DFT results

Compound	Symmetry	Theory	Volume [Å³ per atom]
MgZr3Os2	P4/mmm, no. 123	r2SCAN+rVV10	18.6
Cd2SiS4	I-42m	HSE06	25.0
In4AsP3	Amm2	HSE06	26.4
Zr2TcOs	Fm-3m	r²SCAN	17.5
Pt2B	Pnnm, no. 58	r²SCAN	13.1
Y2NiGe	P21/m, no. 11	r²SCAN	21.7
ZrMnGe2	Pbam, no. 55	r²SCAN	16.5
YCu4Ag	F-43m, no. 216	r²SCAN	14.8